First-principles data

| compound | space group | system | functional | remark | surface energy σ [J/m²] |
|---|---|---|---|---|---|
| BaIr2Sn2 | I4/mmm | (100) surface, 6.7 Å film | PBEsol | - | 1.14 |
| FeRh₂Co intermetallic | #119 | (100) facet, film 5.5 angstroms in thickness | BLYP | doubtful: it includes the strain energy of another functional's geometry | 1.72 |
| LaCo₂Ga₅ intermetallic | #71 | (100) facet, film 4.0 angstroms in thickness | PBEsol | - | 1.40 |
| YPd₂Au₈ intermetallic | #12 | (100) facet, film 7.2 angstroms in thickness | PBEsol | - | 1.37 |
| strontium copper arsenide (SrCuAs) | #194 | (11-20) facet, film 8.4 angstroms in thickness | r2SCAN | - | 0.94 |
| TaRuFeAl intermetallic | #216 | (110) facet, film 8.5 angstroms in thickness | r²SCAN+rVV10 | - | 3.10 |
| PbS (lead sulfide) | #194 | (11-20) facet, film 6.1 angstroms in thickness | PBEsol | - | 0.58 |
| Sc₃Ru₂PdIn₃ intermetallic | #189 | (10-10) facet, film 19.8 angstroms in thickness | PET-OMAD-S (machine-learned potential) | - | 1.36 |
| Ta₂AgAl₃ intermetallic | #194 | (10-10) facet, film 13.4 angstroms in thickness | SOGGA | doubtful: it includes the strain energy of another functional's geometry | 2.32 |
| Rh₂Sn₃ intermetallic | #194 | (11-20) facet, film 8.3 angstroms in thickness | HSE12s | doubtful: it includes the strain energy of another functional's geometry | 1.21 |
| ScPtAl | Pnma | (001) surface, 15.0 Å film | optPBE-vdW | doubtful: it includes the strain energy of another functional's geometry | 1.67 |
| Ti3In3Al2 | P-62m | (10-10) surface, 19.2 Å film | r²SCAN+rVV10 | - | 1.57 |
| FePd₆Zn₅ intermetallic | #12 | (100) facet, film 19.6 angstroms in thickness | PBEsol | - | 1.45 |
| Sr2InAs2 | Cmc21 | (100) surface, 8.6 Å film | PBEsol | - | 0.61 |
| chromium platinum boride (Cr₂Pt₆B) | #225 | (111) facet, film 18.4 angstroms in thickness | PBEsol | - | 1.86 |
| Nb₃W₂Mo intermetallic | #99 | (110) facet, film 6.8 angstroms in thickness | HSE12+SOC | doubtful: it includes the strain energy of another functional's geometry | 3.17 |
| Mg3Gd2Ni2 | Cmmm | (110) surface, 11.4 Å film | PET-OMat-S (machine-learned potential) | - | 0.92 |
| HfTi3Cu2 | P4mm | (110) surface, 4.2 Å film | r²SCAN+SOC | doubtful: it includes the strain energy of another functional's geometry | 2.04 |
| RhSn2 | I4/mcm | (101) surface, 6.4 Å film | HISS | doubtful: it includes the strain energy of another functional's geometry | 0.93 |
| Ag₈In intermetallic | #139 | (001) facet, film 4.1 angstroms in thickness | r²SCAN+SOC | doubtful: it includes the strain energy of another functional's geometry | 0.97 |
| SrCa₂Au intermetallic | #99 | (110) facet, film 8.0 angstroms in thickness | r2SCAN | - | 0.52 |
| AgCu₅Zn₄ intermetallic | #123 | (101) facet, film 11.4 angstroms in thickness | LDA | doubtful: it includes the strain energy of another functional's geometry | 1.73 |
| Ga₂NP(010) surface | #8 | film 7.0 angstroms in thickness | HSE06 | - | 0.60 |
| FePdP | P4/nmm | (100) surface, 7.2 Å film | r2SCAN | - | 1.28 |